CrFe2CuS5 (Pm, no. 6); r2SCAN; net moment: 0.00 μB/atom
Bi2Ge3Te6 (R-3m, no. 166); r2SCAN+D4; net moment: 0.00 μB/atom
SnCs2O2F2 (I4/mmm, no. 139); r2SCAN+rVV10; net moment: 0.00 μB/atom
Tc3Ta2Ti4 (I4mm, no. 107); r2SCAN; net moment: 0.00 μB/atom